{"formula": "monoclinic copper germanium sulphide", "xc": "r2SCAN", "electronic part of the relative permittivity (εel)": 11.52, "minimum optical vibrational frequency [cm^-1]": 68, "maximum zone-center phonon frequency with LO-TO splitting [cm^-1]": 408, "highest principal index of refraction": 3.53, "average transverse effective charge of germanium [e]": 3.06}
{"formula": "GaAlSb2", "sg": "R3m", "xc": "r2SCAN", "electronic part of the relative permittivity (εel)": 12.69, "lowest optical phonon frequency at Γ [cm^-1]": 50, "maximum zone-center phonon frequency with LO-TO splitting [cm^-1]": 329, "maximum principal static relative permittivity": 14.1}